Simulation summary

[PBE] ordered GeS0.5Te0.5 (Pm, #6): atomic volume = 26.5 Å³/atom
[PET-OMat-S (machine-learned potential)] Pt-Mg compound PtMg2 (Fm-3m, #225): atomic volume = 20.7 Å³/atom